Simulation summary

Li2PmZn4 (space group #139) by r2SCAN -> calculated density 5.82 g/cm3, formation energy ΔE_cp relative to the most competing phases -3 meV per atom, Fermi-level density of states 0.42 per eV per atom
spinel Ni2CoO4 (space group #227) by r2SCAN+U -> calculated density 5.81 g/cm3, formation energy ΔE_cp relative to the most competing phases 13 meV per atom, Fermi-level density of states 0.31 per eV per atom
SrAl2O4 (strontium aluminate) (space group #182) by PBE -> calculated density 3.39 g/cm3, formation energy ΔE_cp relative to the most competing phases 46 meV per atom, cohesion energy 5.99 eV/atom
TaWCN (space group Pmm2) by r2SCAN -> calculated density 15.29 g/cm3, formation energy ΔE_cp relative to the most competing phases 46 meV per atom, cohesion energy 7.80 eV/atom, Fermi-level density of states 0.07 per eV per atom
cubic nitrogen dioxide by r2SCAN+rVV10 -> calculated density 2.09 g/cm3, formation energy ΔE_cp relative to the most competing phases -64 meV per atom, cohesion energy 3.73 eV/atom [experiment: density = 1.979 g/cm³ (solid, 78 K)]
CaCoNi3B (space group #191) by r2SCAN -> calculated density 6.32 g/cm3, formation energy ΔE_cp relative to the most competing phases 51 meV per atom, cohesion energy 4.71 eV/atom, Fermi-level density of states 0.42 per eV per atom
LiCa2Cd2Tl (space group Cmcm) by r2SCAN -> calculated density 5.69 g/cm3, formation energy ΔE_cp relative to the most competing phases 45 meV per atom, cohesion energy 2.02 eV/atom, Fermi-level density of states 0.48 per eV per atom
LuCo2Be2 (space group #139) by PBE -> calculated density 8.20 g/cm3, formation energy ΔE_cp relative to the most competing phases 28 meV per atom, cohesion energy 4.57 eV/atom, Fermi-level density of states 0.39 per eV per atom
TlLuS2 (space group #166) by r2SCAN -> calculated density 7.35 g/cm3, formation energy ΔE_cp relative to the most competing phases -36 meV per atom, cohesion energy 4.76 eV/atom
NaCuCdSe2 (space group #156) by r2SCAN -> calculated density 5.21 g/cm3, formation energy ΔE_cp relative to the most competing phases 25 meV per atom, cohesion energy 2.96 eV/atom
NbIrSi (space group #216) by r2SCAN -> calculated density 10.03 g/cm3, formation energy ΔE_cp relative to the most competing phases 91 meV per atom, cohesion energy 6.92 eV/atom
MnFe3CoIr3 (space group #166) by r2SCAN -> calculated density 13.37 g/cm3, formation energy ΔE_cp relative to the most competing phases 43 meV per atom, cohesion energy 5.65 eV/atom, Fermi-level density of states 0.49 per eV per atom